Relaxed structures from a DFT study of Sb at the Σ17 (530)[001] symmetric tilt grain boundary in bcc Mo

They can include metastable forms and reference structures, such as a clean host or a free molecule. Learned potentials proposed many of the starting structures, and made any amorphous part.

A periodic cell (Mo143Sb), relaxed in r2SCAN with the first 24 atoms held:
144
Lattice="9.4523 0 0 4.7262 9.186 0 0 0 26.3686" pbc="T T T"
Mo 3.284 4.9 0.523
Mo 6.435 4.9 0.523
Mo 9.585 4.9 0.523
Mo 4.811 7.105 0.649
Mo 7.962 7.105 0.649
Mo 11.112 7.105 0.649
Mo 2.116 0.154 1.606
Mo 5.267 0.154 1.606
Mo 8.418 0.154 1.606
Mo 3.649 2.293 1.946
Mo 6.8 2.293 1.946
Mo 9.951 2.293 1.946
Mo 6.012 6.886 24.422
Mo 9.163 6.886 24.422
Mo 12.314 6.886 24.422
Mo 4.479 4.747 24.763
Mo 7.63 4.747 24.763
Mo 10.781 4.747 24.763
Mo 2.448 2.512 25.72
Mo 5.598 2.512 25.72
Mo 8.749 2.512 25.72
Mo 0.921 0.307 25.845
Mo 4.072 0.307 25.845
Mo 7.223 0.307 25.845
Mo 5.044 4.448 2.578
Mo 8.195 4.448 2.576
Mo 11.346 4.448 2.577
Mo 3.479 6.642 3.032
Mo 6.628 6.643 3.035
Mo 9.78 6.643 3.036
Mo 5.143 8.762 3.641
Mo 8.294 8.764 3.642
Mo 11.445 8.763 3.641
Mo 1.986 1.78 4.17
Mo 5.137 1.779 4.168
Mo 8.287 1.782 4.168
Mo 3.534 3.925 4.693
Mo 6.685 3.925 4.691
Mo 9.837 3.926 4.693
Mo 5.105 6.089 5.228
Mo 8.257 6.086 5.223
Mo 11.408 6.088 5.227
Mo 6.694 8.242 5.78
Mo 9.843 8.243 5.783
Mo 12.995 8.244 5.774
Mo 3.542 1.225 6.306
Mo 6.693 1.222 6.307
Mo 9.844 1.221 6.307
Mo 1.955 3.388 6.861
Mo 5.105 3.382 6.857
Mo 8.257 3.385 6.859
Mo 3.529 5.544 7.385
Mo 6.677 5.544 7.376
Mo 9.834 5.548 7.379
Mo 5.118 7.705 7.94
Mo 8.268 7.7 7.925
Mo 11.42 7.702 7.935
Mo 1.961 0.692 8.469
Mo 5.116 0.691 8.47
Mo 8.265 0.68 8.468
Mo 3.511 2.826 9.013
Mo 6.661 2.824 9.001
Mo 9.814 2.833 8.996
Mo 5.074 5.018 9.525
Mo 8.217 5.016 9.504
Mo 11.386 5.026 9.539
Mo 13.036 7.145 10.122
Mo 6.72 7.159 10.092
Mo 9.903 7.159 10.102
Mo 0.444 0.178 10.578
Mo 3.603 0.155 10.558
Mo 6.755 0.159 10.583
Mo 1.863 2.317 11.23
Mo 8.168 2.299 11.22
Mo 5.015 2.325 11.251
Mo 6.508 4.433 11.585
Mo 9.69 4.438 11.567
Mo 3.397 4.463 11.599
Mo 5.311 6.714 12.408
Mo 11.674 6.702 12.509
Sb 8.465 6.693 12.559
Mo 13.239 8.869 12.641
Mo 6.902 8.977 12.642
Mo 10.117 8.966 12.666
Mo 7.82 4.243 13.724
Mo 4.637 4.295 13.724
Mo 10.941 4.263 13.712
Mo 9.374 2.066 13.846
Mo 3.058 2.109 13.857
Mo 6.223 2.11 13.862
Mo 5.759 8.999 14.796
Mo 8.916 9.035 14.818
Mo 12.071 9.037 14.793
Mo 4.24 6.871 15.121
Mo 7.399 6.856 15.215
Mo 10.572 6.879 15.165
Mo 2.847 4.718 15.786
Mo 6.003 4.718 15.801
Mo 9.166 4.713 15.808
Mo 4.408 2.534 16.237
Mo 7.562 2.533 16.249
Mo 10.712 2.524 16.245
Mo 2.731 0.418 16.845
Mo 5.887 0.418 16.839
Mo 9.037 0.409 16.835
Mo 5.89 7.4 17.373
Mo 9.038 7.395 17.375
Mo 12.191 7.399 17.355
Mo 7.501 5.249 17.911
Mo 4.35 5.252 17.895
Mo 10.657 5.25 17.905
Mo 2.779 3.089 18.437
Mo 5.93 3.088 18.442
Mo 9.08 3.086 18.438
Mo 1.188 0.934 18.985
Mo 4.339 0.938 18.983
Mo 7.491 0.932 18.984
Mo 4.335 7.96 19.51
Mo 7.49 7.96 19.509
Mo 10.64 7.961 19.506
Mo 5.92 5.801 20.065
Mo 9.072 5.8 20.067
Mo 12.223 5.802 20.064
Mo 4.342 3.635 20.589
Mo 7.492 3.633 20.591
Mo 10.644 3.634 20.591
Mo 2.756 1.482 21.143
Mo 5.907 1.482 21.143
Mo 9.058 1.482 21.143
Mo 5.907 8.507 21.678
Mo 9.059 8.508 21.677
Mo 12.21 8.506 21.675
Mo 4.362 6.362 22.2
Mo 7.512 6.362 22.199
Mo 10.664 6.362 22.199
Mo 2.792 4.161 22.73
Mo 5.942 4.161 22.731
Mo 9.093 4.161 22.731
Mo 1.126 2.042 23.336
Mo 4.276 2.042 23.337
Mo 7.426 2.041 23.334
Mo 7.418 9.032 23.791
Mo 10.568 9.031 23.792
Mo 13.719 9.032 23.791

A periodic cell (Mo143Sb), relaxed in r2SCAN with the first 24 atoms held:
144
Lattice="9.4523 0 0 4.7262 9.186 0 0 0 26.3686" pbc="T T T"
Mo 3.284 4.9 0.523
Mo 6.435 4.9 0.523
Mo 9.585 4.9 0.523
Mo 4.811 7.105 0.649
Mo 7.962 7.105 0.649
Mo 11.112 7.105 0.649
Mo 2.116 0.154 1.606
Mo 5.267 0.154 1.606
Mo 8.418 0.154 1.606
Mo 3.649 2.293 1.946
Mo 6.8 2.293 1.946
Mo 9.951 2.293 1.946
Mo 6.012 6.886 24.422
Mo 9.163 6.886 24.422
Mo 12.314 6.886 24.422
Mo 4.479 4.747 24.763
Mo 7.63 4.747 24.763
Mo 10.781 4.747 24.763
Mo 2.448 2.512 25.72
Mo 5.598 2.512 25.72
Mo 8.749 2.512 25.72
Mo 0.921 0.307 25.845
Mo 4.072 0.307 25.845
Mo 7.223 0.307 25.845
Mo 5.051 4.436 2.577
Mo 8.203 4.433 2.576
Mo 11.353 4.435 2.576
Mo 3.487 6.628 3.034
Mo 6.639 6.629 3.037
Mo 9.788 6.63 3.032
Mo 5.152 8.742 3.632
Mo 8.302 8.746 3.637
Mo 11.452 8.744 3.637
Mo 1.997 1.761 4.173
Mo 5.148 1.761 4.17
Mo 8.3 1.761 4.171
Mo 3.547 3.902 4.694
Mo 6.697 3.903 4.694
Mo 9.848 3.907 4.693
Mo 5.12 6.061 5.227
Mo 8.27 6.061 5.223
Mo 11.421 6.059 5.225
Mo 6.708 8.213 5.782
Mo 9.858 8.21 5.777
Mo 13.008 8.209 5.777
Mo 3.559 1.191 6.306
Mo 6.71 1.193 6.301
Mo 9.861 1.193 6.293
Mo 5.124 3.35 6.864
Mo 1.974 3.35 6.867
Mo 8.275 3.355 6.862
Mo 3.553 5.508 7.388
Mo 6.704 5.508 7.387
Mo 9.854 5.513 7.394
Mo 8.291 7.649 7.92
Mo 5.143 7.653 7.932
Mo 11.446 7.652 7.917
Mo 8.312 0.641 8.439
Mo 1.989 0.639 8.474
Mo 5.142 0.635 8.454
Mo 3.531 2.78 9.007
Mo 6.678 2.78 9.009
Mo 9.834 2.778 9.007
Mo 5.1 4.973 9.537
Mo 8.248 4.978 9.533
Mo 11.401 4.979 9.533
Mo 6.763 7.087 10.139
Mo 9.921 7.092 10.14
Mo 13.084 7.09 10.127
Mo 3.616 0.081 10.513
Mo 6.852 0.09 10.479
Mo 0.493 0.09 10.572
Mo 8.167 2.253 11.239
Mo 1.838 2.251 11.268
Mo 4.999 2.255 11.257
Mo 3.39 4.383 11.571
Mo 6.529 4.401 11.576
Mo 9.679 4.391 11.578
Mo 8.563 6.593 12.576
Mo 11.825 6.566 12.618
Mo 5.458 6.668 12.573
Mo 6.995 8.901 12.645
Sb 10.21 8.867 12.643
Mo 13.341 8.875 12.664
Mo 4.545 4.305 13.731
Mo 7.706 4.284 13.72
Mo 10.853 4.282 13.72
Mo 9.288 2.116 13.914
Mo 2.929 2.125 13.99
Mo 6.108 2.155 13.983
Mo 5.765 9.077 14.774
Mo 8.868 9.075 14.838
Mo 12.09 9.076 14.822
Mo 4.247 6.92 15.147
Mo 7.377 6.932 15.144
Mo 10.545 6.917 15.158
Mo 2.799 4.793 15.78
Mo 5.949 4.789 15.78
Mo 9.099 4.787 15.781
Mo 4.368 2.592 16.265
Mo 7.516 2.592 16.259
Mo 10.664 2.585 16.261
Mo 5.867 0.45 16.846
Mo 9.023 0.455 16.833
Mo 2.707 0.455 16.86
Mo 5.875 7.449 17.371
Mo 9.021 7.449 17.381
Mo 12.178 7.447 17.381
Mo 4.324 5.3 17.9
Mo 7.476 5.302 17.896
Mo 10.627 5.305 17.896
Mo 2.752 3.139 18.436
Mo 5.904 3.133 18.437
Mo 9.053 3.134 18.434
Mo 1.167 0.979 18.998
Mo 4.319 0.979 18.99
Mo 7.469 0.978 18.987
Mo 4.318 8 19.511
Mo 7.471 7.996 19.514
Mo 10.619 7.997 19.514
Mo 5.904 5.834 20.065
Mo 9.056 5.834 20.065
Mo 12.205 5.836 20.067
Mo 4.329 3.667 20.592
Mo 7.479 3.668 20.59
Mo 10.631 3.67 20.591
Mo 2.742 1.509 21.145
Mo 5.895 1.509 21.147
Mo 9.044 1.508 21.145
Mo 5.895 8.53 21.682
Mo 9.047 8.531 21.679
Mo 12.197 8.533 21.679
Mo 4.353 6.382 22.2
Mo 7.505 6.382 22.202
Mo 10.656 6.382 22.202
Mo 2.784 4.178 22.727
Mo 5.934 4.179 22.728
Mo 9.085 4.179 22.727
Mo 1.115 2.055 23.336
Mo 4.267 2.055 23.337
Mo 7.418 2.056 23.338
Mo 7.411 9.045 23.791
Mo 10.561 9.044 23.794
Mo 13.713 9.044 23.791

A periodic cell (Mo143Sb), relaxed in r2SCAN with the first 24 atoms held:
144
Lattice="9.4523 0 0 4.7262 9.186 0 0 0 26.3686" pbc="T T T"
Mo 3.284 4.9 0.523
Mo 6.435 4.9 0.523
Mo 9.585 4.9 0.523
Mo 4.811 7.105 0.649
Mo 7.962 7.105 0.649
Mo 11.112 7.105 0.649
Mo 2.116 0.154 1.606
Mo 5.267 0.154 1.606
Mo 8.418 0.154 1.606
Mo 3.649 2.293 1.946
Mo 6.8 2.293 1.946
Mo 9.951 2.293 1.946
Mo 6.012 6.886 24.422
Mo 9.163 6.886 24.422
Mo 12.314 6.886 24.422
Mo 4.479 4.747 24.763
Mo 7.63 4.747 24.763
Mo 10.781 4.747 24.763
Mo 2.448 2.512 25.72
Mo 5.598 2.512 25.72
Mo 8.749 2.512 25.72
Mo 0.921 0.307 25.845
Mo 4.072 0.307 25.845
Mo 7.223 0.307 25.845
Mo 5.052 4.429 2.577
Mo 8.202 4.429 2.58
Mo 11.353 4.43 2.579
Mo 3.491 6.625 3.035
Mo 6.643 6.627 3.032
Mo 9.793 6.622 3.033
Mo 5.149 8.738 3.638
Mo 8.301 8.736 3.636
Mo 11.452 8.736 3.637
Mo 1.994 1.75 4.172
Mo 5.147 1.753 4.177
Mo 8.297 1.752 4.18
Mo 3.545 3.891 4.697
Mo 6.698 3.893 4.69
Mo 9.848 3.893 4.698
Mo 5.117 6.043 5.224
Mo 8.268 6.045 5.228
Mo 11.419 6.05 5.226
Mo 6.704 8.2 5.782
Mo 9.857 8.195 5.776
Mo 13.008 8.198 5.781
Mo 3.559 1.174 6.299
Mo 6.708 1.176 6.311
Mo 9.857 1.178 6.306
Mo 1.972 3.333 6.861
Mo 5.122 3.332 6.873
Mo 8.274 3.333 6.872
Mo 3.55 5.496 7.388
Mo 6.7 5.484 7.384
Mo 9.848 5.495 7.391
Mo 5.138 7.629 7.914
Mo 8.291 7.629 7.918
Mo 11.444 7.631 7.937
Mo 2.003 0.625 8.449
Mo 5.153 0.617 8.457
Mo 8.29 0.62 8.472
Mo 3.541 2.762 9.001
Mo 6.681 2.752 9.027
Mo 9.818 2.761 9.02
Mo 5.091 4.967 9.533
Mo 8.236 4.96 9.539
Mo 11.385 4.954 9.514
Mo 6.764 7.056 10.111
Mo 9.921 7.091 10.135
Mo 13.066 7.07 10.138
Mo 3.689 0.014 10.531
Mo 5.208 9.182 10.52
Mo 6.8 0.062 10.568
Mo 5.003 2.239 11.268
Mo 8.127 2.229 11.303
Sb 1.841 2.172 11.462
Mo 3.397 4.436 11.57
Mo 6.525 4.385 11.573
Mo 9.647 4.45 11.594
Mo 5.484 6.645 12.647
Mo 8.6 6.668 12.578
Mo 11.775 6.691 12.599
Mo 7.037 8.823 12.646
Mo 13.357 8.863 12.649
Mo 10.199 8.861 12.654
Mo 4.528 4.299 13.716
Mo 7.667 4.322 13.729
Mo 10.827 4.323 13.746
Mo 6.071 2.142 13.959
Mo 2.904 2.118 14.124
Mo 9.166 2.152 14.069
Mo 5.76 9.122 14.76
Mo 8.914 9.101 14.763
Mo 12.072 9.109 14.756
Mo 4.229 6.95 15.14
Mo 10.535 6.945 15.137
Mo 7.378 6.95 15.145
Mo 2.799 4.823 15.788
Mo 5.942 4.811 15.773
Mo 9.097 4.823 15.784
Mo 4.369 2.613 16.274
Mo 7.515 2.61 16.26
Mo 10.668 2.612 16.288
Mo 2.726 0.463 16.845
Mo 5.876 0.469 16.829
Mo 9.027 0.466 16.836
Mo 5.875 7.476 17.359
Mo 9.024 7.475 17.366
Mo 12.175 7.476 17.365
Mo 4.326 5.321 17.897
Mo 7.475 5.319 17.897
Mo 10.626 5.322 17.9
Mo 2.752 3.151 18.438
Mo 5.906 3.15 18.44
Mo 9.054 3.15 18.437
Mo 1.167 0.99 18.992
Mo 4.32 0.99 18.988
Mo 7.469 0.99 18.989
Mo 4.321 8.011 19.511
Mo 7.472 8.009 19.512
Mo 10.622 8.011 19.507
Mo 9.054 5.85 20.062
Mo 12.207 5.85 20.063
Mo 5.905 5.852 20.061
Mo 4.33 3.678 20.591
Mo 7.479 3.678 20.588
Mo 10.63 3.679 20.593
Mo 2.745 1.518 21.144
Mo 5.895 1.517 21.147
Mo 9.046 1.519 21.145
Mo 5.896 8.54 21.679
Mo 9.047 8.54 21.678
Mo 12.197 8.54 21.677
Mo 4.354 6.39 22.2
Mo 7.504 6.389 22.2
Mo 10.655 6.391 22.201
Mo 2.783 4.187 22.726
Mo 5.933 4.187 22.725
Mo 9.085 4.187 22.726
Mo 1.114 2.061 23.336
Mo 4.264 2.061 23.335
Mo 7.415 2.061 23.334
Mo 7.411 9.048 23.791
Mo 10.562 9.049 23.793
Mo 13.712 9.048 23.791

A periodic cell (Mo143Sb), relaxed in r2SCAN with the first 24 atoms held:
144
Lattice="9.4523 0 0 4.7262 9.186 0 0 0 26.3686" pbc="T T T"
Mo 3.284 4.9 0.523
Mo 6.435 4.9 0.523
Mo 9.585 4.9 0.523
Mo 4.811 7.105 0.649
Mo 7.962 7.105 0.649
Mo 11.112 7.105 0.649
Mo 2.116 0.154 1.606
Mo 5.267 0.154 1.606
Mo 8.418 0.154 1.606
Mo 3.649 2.293 1.946
Mo 6.8 2.293 1.946
Mo 9.951 2.293 1.946
Mo 6.012 6.886 24.422
Mo 9.163 6.886 24.422
Mo 12.314 6.886 24.422
Mo 4.479 4.747 24.763
Mo 7.63 4.747 24.763
Mo 10.781 4.747 24.763
Mo 2.448 2.512 25.72
Mo 5.598 2.512 25.72
Mo 8.749 2.512 25.72
Mo 0.921 0.307 25.845
Mo 4.072 0.307 25.845
Mo 7.223 0.307 25.845
Mo 5.05 4.435 2.578
Mo 8.201 4.434 2.577
Mo 11.351 4.433 2.58
Mo 3.488 6.631 3.043
Mo 6.638 6.633 3.042
Mo 9.789 6.628 3.034
Mo 5.147 8.743 3.633
Mo 8.3 8.745 3.643
Mo 11.449 8.744 3.642
Mo 1.991 1.751 4.175
Mo 5.143 1.758 4.175
Mo 8.293 1.752 4.173
Mo 3.543 3.898 4.693
Mo 6.692 3.896 4.691
Mo 9.844 3.903 4.701
Mo 5.112 6.062 5.234
Mo 8.26 6.061 5.22
Mo 11.416 6.061 5.224
Mo 6.702 8.208 5.794
Mo 9.851 8.208 5.778
Mo 13.001 8.211 5.793
Mo 3.553 1.191 6.31
Mo 6.708 1.188 6.312
Mo 9.854 1.179 6.311
Mo 1.969 3.336 6.848
Mo 8.266 3.333 6.846
Mo 5.117 3.335 6.869
Mo 3.55 5.5 7.381
Mo 6.685 5.5 7.373
Mo 9.843 5.512 7.375
Mo 8.275 7.664 7.931
Mo 11.455 7.661 7.936
Mo 5.135 7.656 7.953
Mo 1.975 0.644 8.483
Mo 5.135 0.63 8.476
Mo 8.285 0.645 8.486
Mo 3.528 2.776 9.008
Mo 6.671 2.784 9.009
Mo 9.827 2.759 8.996
Mo 8.201 4.915 9.475
Mo 11.417 4.915 9.474
Mo 5.087 4.98 9.532
Mo 6.75 7.09 10.147
Mo 13.08 7.096 10.158
Sb 9.915 7.046 10.328
Mo 0.487 0.101 10.599
Mo 3.617 0.131 10.596
Mo 6.815 0.146 10.601
Mo 5.001 2.285 11.249
Mo 1.841 2.265 11.27
Mo 8.162 2.262 11.278
Mo 9.684 4.408 11.548
Mo 3.387 4.404 11.568
Mo 6.529 4.407 11.577
Mo 5.508 6.669 12.581
Mo 7 8.852 12.659
Mo 10.144 8.877 12.675
Mo 13.311 8.857 12.671
Mo 11.882 6.626 12.808
Mo 8.703 6.586 12.941
Mo 4.56 4.301 13.711
Mo 7.708 4.28 13.725
Mo 10.851 4.294 13.708
Mo 3.01 2.111 13.891
Mo 6.134 2.099 13.924
Mo 9.32 2.113 13.877
Mo 5.786 9.08 14.783
Mo 8.94 9.116 14.805
Mo 12.082 9.103 14.798
Mo 4.239 6.939 15.149
Mo 7.382 6.943 15.175
Mo 10.545 6.943 15.18
Mo 2.809 4.793 15.753
Mo 5.958 4.786 15.775
Mo 9.111 4.788 15.77
Mo 10.678 2.595 16.239
Mo 4.377 2.602 16.254
Mo 7.531 2.592 16.254
Mo 2.731 0.466 16.84
Mo 5.884 0.464 16.847
Mo 9.033 0.464 16.835
Mo 5.881 7.454 17.379
Mo 9.036 7.457 17.376
Mo 12.189 7.455 17.372
Mo 4.332 5.305 17.895
Mo 7.484 5.303 17.897
Mo 10.638 5.304 17.895
Mo 2.759 3.143 18.426
Mo 5.91 3.139 18.432
Mo 9.061 3.14 18.43
Mo 1.174 0.986 18.986
Mo 4.325 0.985 18.989
Mo 7.478 0.983 18.988
Mo 4.327 8.001 19.508
Mo 7.475 8.002 19.513
Mo 10.629 8.002 19.516
Mo 5.908 5.835 20.066
Mo 9.061 5.838 20.063
Mo 12.21 5.836 20.062
Mo 4.332 3.67 20.588
Mo 7.484 3.67 20.589
Mo 10.635 3.67 20.587
Mo 2.748 1.513 21.141
Mo 5.899 1.514 21.144
Mo 9.05 1.512 21.141
Mo 5.901 8.536 21.677
Mo 9.052 8.535 21.677
Mo 12.202 8.535 21.678
Mo 4.358 6.386 22.2
Mo 7.51 6.386 22.201
Mo 10.66 6.385 22.202
Mo 2.787 4.181 22.725
Mo 5.937 4.181 22.728
Mo 9.089 4.181 22.725
Mo 1.12 2.058 23.334
Mo 4.271 2.058 23.335
Mo 7.422 2.058 23.335
Mo 7.413 9.046 23.79
Mo 10.563 9.046 23.792
Mo 13.714 9.047 23.79

A periodic cell (Mo143Sb), relaxed in r2SCAN with the first 24 atoms held:
144
Lattice="9.4523 0 0 4.7262 9.186 0 0 0 26.3686" pbc="T T T"
Mo 3.284 4.9 0.523
Mo 6.435 4.9 0.523
Mo 9.585 4.9 0.523
Mo 4.811 7.105 0.649
Mo 7.962 7.105 0.649
Mo 11.112 7.105 0.649
Mo 2.116 0.154 1.606
Mo 5.267 0.154 1.606
Mo 8.418 0.154 1.606
Mo 3.649 2.293 1.946
Mo 6.8 2.293 1.946
Mo 9.951 2.293 1.946
Mo 6.012 6.886 24.422
Mo 9.163 6.886 24.422
Mo 12.314 6.886 24.422
Mo 4.479 4.747 24.763
Mo 7.63 4.747 24.763
Mo 10.781 4.747 24.763
Mo 2.448 2.512 25.72
Mo 5.598 2.512 25.72
Mo 8.749 2.512 25.72
Mo 0.921 0.307 25.845
Mo 4.072 0.307 25.845
Mo 7.223 0.307 25.845
Mo 5.046 4.434 2.57
Mo 8.198 4.438 2.577
Mo 11.349 4.439 2.577
Mo 3.481 6.633 3.036
Mo 6.63 6.633 3.035
Mo 9.783 6.634 3.037
Mo 11.447 8.749 3.639
Mo 5.145 8.755 3.639
Mo 8.295 8.75 3.639
Mo 1.987 1.764 4.173
Mo 5.138 1.763 4.173
Mo 8.29 1.762 4.171
Mo 3.536 3.906 4.696
Mo 6.688 3.907 4.695
Mo 9.839 3.903 4.69
Mo 5.108 6.069 5.214
Mo 8.259 6.068 5.224
Mo 11.41 6.068 5.228
Mo 6.695 8.219 5.784
Mo 9.844 8.219 5.786
Mo 12.995 8.219 5.784
Mo 3.546 1.196 6.308
Mo 6.696 1.196 6.308
Mo 9.847 1.204 6.321
Mo 1.959 3.35 6.856
Mo 8.257 3.349 6.85
Mo 5.108 3.353 6.861
Mo 3.54 5.516 7.384
Mo 6.673 5.52 7.37
Mo 9.839 5.513 7.367
Mo 5.127 7.669 7.935
Mo 8.279 7.674 7.937
Mo 11.43 7.676 7.935
Mo 1.976 0.642 8.478
Mo 5.121 0.643 8.484
Mo 8.273 0.646 8.471
Mo 3.525 2.78 9.009
Mo 6.656 2.78 8.999
Mo 9.818 2.799 9.031
Mo 8.185 4.986 9.448
Mo 5.087 4.988 9.528
Mo 11.426 4.991 9.472
Mo 6.753 7.108 10.143
Mo 9.916 7.107 10.135
Mo 13.068 7.114 10.139
Mo 0.479 0.096 10.586
Mo 3.629 0.097 10.591
Mo 6.772 0.102 10.577
Mo 8.12 2.198 11.249
Mo 1.876 2.234 11.251
Mo 4.995 2.272 11.27
Mo 3.401 4.425 11.582
Mo 6.508 4.405 11.581
Sb 9.669 4.474 11.562
Mo 5.463 6.676 12.556
Mo 11.809 6.704 12.569
Mo 8.625 6.739 12.724
Mo 6.981 8.861 12.667
Mo 10.141 8.871 12.669
Mo 13.304 8.851 12.662
Mo 4.576 4.309 13.723
Mo 7.703 4.278 13.74
Mo 10.922 4.239 13.796
Mo 3.01 2.104 13.899
Mo 6.144 2.108 13.91
Mo 9.283 2.079 13.972
Mo 5.779 9.066 14.8
Mo 8.931 9.084 14.802
Mo 12.078 9.07 14.786
Mo 7.403 6.928 15.147
Mo 10.553 6.917 15.136
Mo 4.251 6.914 15.157
Mo 2.838 4.765 15.791
Mo 5.978 4.768 15.776
Mo 9.129 4.77 15.774
Mo 4.392 2.575 16.255
Mo 7.538 2.571 16.265
Mo 10.692 2.57 16.272
Mo 2.739 0.445 16.847
Mo 5.89 0.443 16.838
Mo 9.036 0.448 16.844
Mo 5.89 7.437 17.374
Mo 9.043 7.437 17.372
Mo 12.193 7.436 17.369
Mo 4.346 5.293 17.91
Mo 7.497 5.289 17.895
Mo 10.644 5.292 17.894
Mo 2.769 3.124 18.438
Mo 5.922 3.123 18.434
Mo 9.07 3.124 18.434
Mo 1.182 0.964 18.991
Mo 4.334 0.966 18.99
Mo 7.484 0.966 18.99
Mo 4.334 7.99 19.511
Mo 7.484 7.987 19.511
Mo 10.636 7.987 19.511
Mo 5.916 5.825 20.062
Mo 9.066 5.826 20.066
Mo 12.218 5.827 20.065
Mo 4.34 3.657 20.594
Mo 7.489 3.66 20.591
Mo 10.642 3.659 20.59
Mo 2.755 1.501 21.146
Mo 5.905 1.501 21.144
Mo 9.057 1.502 21.143
Mo 5.906 8.524 21.678
Mo 9.057 8.525 21.678
Mo 12.207 8.525 21.679
Mo 4.362 6.378 22.2
Mo 7.514 6.378 22.203
Mo 10.663 6.377 22.202
Mo 2.789 4.176 22.727
Mo 5.941 4.175 22.726
Mo 9.091 4.175 22.729
Mo 1.121 2.052 23.336
Mo 4.273 2.053 23.338
Mo 7.424 2.053 23.337
Mo 7.416 9.041 23.792
Mo 10.567 9.042 23.791
Mo 13.717 9.042 23.791

A periodic cell (Mo143Sb), relaxed in r2SCAN with the first 24 atoms held:
144
Lattice="9.4523 0 0 4.7262 9.186 0 0 0 26.3686" pbc="T T T"
Mo 3.284 4.9 0.523
Mo 6.435 4.9 0.523
Mo 9.585 4.9 0.523
Mo 4.811 7.105 0.649
Mo 7.962 7.105 0.649
Mo 11.112 7.105 0.649
Mo 2.116 0.154 1.606
Mo 5.267 0.154 1.606
Mo 8.418 0.154 1.606
Mo 3.649 2.293 1.946
Mo 6.8 2.293 1.946
Mo 9.951 2.293 1.946
Mo 6.012 6.886 24.422
Mo 9.163 6.886 24.422
Mo 12.314 6.886 24.422
Mo 4.479 4.747 24.763
Mo 7.63 4.747 24.763
Mo 10.781 4.747 24.763
Mo 2.448 2.512 25.72
Mo 5.598 2.512 25.72
Mo 8.749 2.512 25.72
Mo 0.921 0.307 25.845
Mo 4.072 0.307 25.845
Mo 7.223 0.307 25.845
Mo 5.049 4.446 2.578
Mo 8.2 4.442 2.578
Mo 11.35 4.442 2.579
Mo 3.484 6.634 3.037
Mo 6.635 6.633 3.039
Mo 9.787 6.635 3.038
Mo 5.148 8.748 3.639
Mo 8.297 8.752 3.641
Mo 11.451 8.753 3.644
Mo 1.994 1.769 4.171
Mo 5.145 1.77 4.164
Mo 8.297 1.768 4.172
Mo 3.542 3.912 4.699
Mo 6.694 3.91 4.698
Mo 9.845 3.912 4.698
Mo 5.115 6.076 5.244
Mo 8.267 6.071 5.23
Mo 11.418 6.07 5.231
Mo 6.702 8.219 5.776
Mo 9.851 8.221 5.787
Mo 13.002 8.219 5.777
Mo 3.562 1.204 6.298
Mo 6.696 1.204 6.305
Mo 9.854 1.202 6.294
Mo 1.97 3.372 6.863
Mo 5.118 3.361 6.869
Mo 8.268 3.369 6.865
Mo 3.541 5.521 7.391
Mo 6.697 5.517 7.387
Mo 9.846 5.512 7.401
Mo 8.294 7.669 7.933
Mo 11.427 7.67 7.938
Mo 5.132 7.676 7.957
Mo 2.036 0.673 8.403
Mo 8.235 0.667 8.417
Mo 5.126 0.656 8.482
Mo 3.533 2.806 9.012
Mo 6.667 2.8 9.015
Mo 9.822 2.775 9.031
Mo 5.095 4.982 9.546
Mo 8.248 4.993 9.535
Mo 11.392 4.993 9.537
Mo 6.789 7.052 10.127
Mo 9.908 7.112 10.15
Mo 13.019 7.068 10.152
Sb 0.486 0.129 10.542
Mo 3.636 0.111 10.6
Mo 6.765 0.111 10.596
Mo 1.9 2.345 11.301
Mo 5.007 2.277 11.269
Mo 8.125 2.311 11.256
Mo 3.394 4.428 11.592
Mo 6.546 4.407 11.595
Mo 9.688 4.428 11.594
Mo 5.429 6.631 12.548
Mo 8.586 6.673 12.564
Mo 11.744 6.68 12.62
Mo 7.027 8.822 12.695
Mo 13.255 8.823 12.702
Mo 10.135 8.865 12.66
Mo 4.591 4.306 13.723
Mo 7.739 4.293 13.732
Mo 10.88 4.282 13.727
Mo 3.024 2.107 13.87
Mo 6.156 2.1 13.897
Mo 9.288 2.116 13.951
Mo 5.748 9.061 14.777
Mo 8.918 9.056 14.785
Mo 12.049 9.063 14.791
Mo 10.529 6.909 15.143
Mo 4.231 6.913 15.156
Mo 7.385 6.905 15.152
Mo 2.819 4.765 15.781
Mo 5.973 4.768 15.785
Mo 9.121 4.768 15.789
Mo 4.383 2.569 16.244
Mo 10.689 2.567 16.25
Mo 7.535 2.565 16.255
Mo 2.725 0.439 16.833
Mo 5.874 0.444 16.843
Mo 9.031 0.44 16.834
Mo 5.879 7.433 17.363
Mo 9.03 7.434 17.371
Mo 12.183 7.433 17.368
Mo 4.335 5.283 17.896
Mo 7.485 5.283 17.9
Mo 10.637 5.283 17.897
Mo 2.763 3.117 18.431
Mo 5.912 3.12 18.431
Mo 9.064 3.117 18.434
Mo 1.177 0.962 18.984
Mo 4.327 0.962 18.982
Mo 7.476 0.961 18.985
Mo 4.326 7.984 19.508
Mo 7.476 7.983 19.507
Mo 10.626 7.983 19.511
Mo 5.91 5.824 20.061
Mo 9.061 5.823 20.063
Mo 12.212 5.823 20.061
Mo 4.332 3.654 20.586
Mo 7.483 3.654 20.588
Mo 10.635 3.655 20.588
Mo 2.748 1.499 21.143
Mo 5.899 1.499 21.141
Mo 9.05 1.499 21.142
Mo 5.902 8.523 21.677
Mo 9.052 8.524 21.674
Mo 12.203 8.523 21.675
Mo 4.358 6.375 22.199
Mo 7.508 6.375 22.198
Mo 10.659 6.375 22.199
Mo 2.786 4.175 22.726
Mo 5.937 4.173 22.726
Mo 9.088 4.173 22.728
Mo 1.12 2.051 23.334
Mo 4.269 2.051 23.334
Mo 7.422 2.051 23.334
Mo 7.413 9.039 23.791
Mo 10.564 9.04 23.79
Mo 13.715 9.04 23.79
